First-principles data

DFT-r2SCAN predicts that a Zn atom (bonded to 4 O; 3.78 Å from the defect) at interstitial H (charge -1; as H on metal; nearest metals Zn at 1.7 Å, Zn at 1.7 Å, In at 2.6 Å, Ga at 3.3 Å and Zn at 3.3 Å) in amorphous InGaZnO₄ (a-InGaZnO₄) (remark: not checked against measurements; a learned potential made the glass; usually not the lowest form at this charge; without the cell's charged background, about 0.2 eV higher per unit of positive charge; with the core hole its sign may differ) has a Zn 1s XPS binding energy shift (initial-state approximation) referenced to the mean of all Zn sites in the defect-free film of 0.16 eV and a change in the atom's initial-state Zn 1s binding energy on introducing the defect of 0.05 eV.